Simulation summary

r2SCAN+rVV10 with HSE06 band edges predicts that In on Cd's site in chalcopyrite CdGeAs2 [I-42d] (in the growth that favours it most) has an energy of formation for net charge +1 with the electron chemical potential at the VBM of -0.13 eV and an energy of formation for net charge 0 with the electron chemical potential at the VBM of 0.38 eV.